First-principles data

r2SCAN run on LiCd₂Bi in P4/mmm finished: ρ(300 K) for 8 nm × 8 nm wire from r2SCAN = 21.5 micro-ohm cm
r2SCAN run on NbNiB in Cmcm finished: ρ(300 K) for 8 nm × 8 nm wire from r2SCAN = 33.6 micro-ohm cm
r2SCAN run on Li2IrPd in R-3m finished: ρ(300 K) for 8 nm × 8 nm wire from r2SCAN = 10.6 micro-ohm cm
r2SCAN run on LiMgSi in F4̄3m finished: ρ(300 K) for 8 nm × 8 nm wire from r2SCAN = 30.0 micro-ohm cm
r2SCAN run on ScTi₂Os₃ in P4/mmm finished: ρ(300 K) for 8 nm × 8 nm wire from r2SCAN = 15.6 micro-ohm cm
r2SCAN run on Y₃SnC in Pm3̄m finished: ρ(300 K) for 8 nm × 8 nm wire from r2SCAN = 68.9 micro-ohm cm
r2SCAN run on ScBeSi in P6₃/mmc finished: ρ(300 K) for 8 nm × 8 nm wire from r2SCAN = 25.6 micro-ohm cm
r2SCAN run on Li₃CoNi₃Al₇ in R3m finished: ρ(300 K) for 8 nm × 8 nm wire from r2SCAN = 19.8 micro-ohm cm
r2SCAN run on TiPd₃ in I4/mmm finished: ρ(300 K) for 8 nm × 8 nm wire from r2SCAN = 28.7 micro-ohm cm
r2SCAN run on Lu₂IrH₂ in I4/mmm finished: ρ(300 K) for 8 nm × 8 nm wire from r2SCAN = 26.5 micro-ohm cm
r2SCAN run on Ta₂ReTc in Fm3̄m finished: ρ(300 K) for 8 nm × 8 nm wire from r2SCAN = 24.1 micro-ohm cm
r2SCAN run on BaCd in Pm-3m finished: ρ(300 K) for 8 nm × 8 nm wire from r2SCAN = 38.0 micro-ohm cm
r2SCAN run on Pt₆ZnGa in Fm3̄m finished: ρ(300 K) for 8 nm × 8 nm wire from r2SCAN = 41.7 micro-ohm cm
r2SCAN run on ordered K₂.₅Li₂.₅Sb in P3̄m1 finished: ρ(300 K) for 8 nm × 8 nm wire from r2SCAN = 31.3 micro-ohm cm
r2SCAN run on Zr₂N in P4₂/mnm finished: ρ(300 K) for 8 nm × 8 nm wire from r2SCAN = 22.3 micro-ohm cm
r2SCAN run on YZn₂ in Imma finished: ρ(300 K) for 8 nm × 8 nm wire from r2SCAN = 35.9 micro-ohm cm
r2SCAN run on LaCu₃Al₂ in Cmmm finished: ρ(300 K) for 8 nm × 8 nm wire from r2SCAN = 23.0 micro-ohm cm
r2SCAN run on CoSn-type PtTl finished: ρ(300 K) for 8 nm × 8 nm wire from r2SCAN = 12.5 micro-ohm cm
r2SCAN run on Rb₆CdP in P3m1 finished: ρ(300 K) for 8 nm × 8 nm wire from r2SCAN = 21.1 micro-ohm cm
r2SCAN run on NbGaGe in Fdd2 finished: ρ(300 K) for 8 nm × 8 nm wire from r2SCAN = 37.1 micro-ohm cm
r2SCAN run on RbIr2P2 in I4/mmm finished: ρ(300 K) for 8 nm × 8 nm wire from r2SCAN = 36.0 micro-ohm cm
r2SCAN run on Li₇B₂ in P6̄m2 finished: ρ(300 K) for 8 nm × 8 nm wire from r2SCAN = 17.2 micro-ohm cm
r2SCAN run on Mo₃SiP₂ in P6̄2m finished: ρ(300 K) for 8 nm × 8 nm wire from r2SCAN = 19.6 micro-ohm cm
r2SCAN run on LaIr₂Ge₂ in I4/mmm finished: ρ(300 K) for 8 nm × 8 nm wire from r2SCAN = 17.0 micro-ohm cm
r2SCAN run on YCdIn₂ in P4/mmm finished: ρ(300 K) for 8 nm × 8 nm wire from r2SCAN = 28.1 micro-ohm cm
r2SCAN run on CaRh₂Si₂ in I4/mmm finished: ρ(300 K) for 8 nm × 8 nm wire from r2SCAN = 22.6 micro-ohm cm
r2SCAN run on Sc₂H₂O in P3̄m1 finished: ρ(300 K) for 8 nm × 8 nm wire from r2SCAN = 22.6 micro-ohm cm
r2SCAN run on Sc₃AlN in Pm3̄m finished: ρ(300 K) for 8 nm × 8 nm wire from r2SCAN = 55.1 micro-ohm cm
r2SCAN run on Li₃Ca₄IrN₄ in Cmmm finished: ρ(300 K) for 8 nm × 8 nm wire from r2SCAN = 3.6 micro-ohm cm
r2SCAN run on PdBi₂ in Fm3̄m finished: ρ(300 K) for 8 nm × 8 nm wire from r2SCAN = 23.3 micro-ohm cm
r2SCAN run on Th₂PdSi₃ in P6/mmm finished: ρ(300 K) for 8 nm × 8 nm wire from r2SCAN = 58.9 micro-ohm cm
r2SCAN run on AuCu3-type ThSn₃ in Pm3̄m finished: ρ(300 K) for 8 nm × 8 nm wire from r2SCAN = 28.8 micro-ohm cm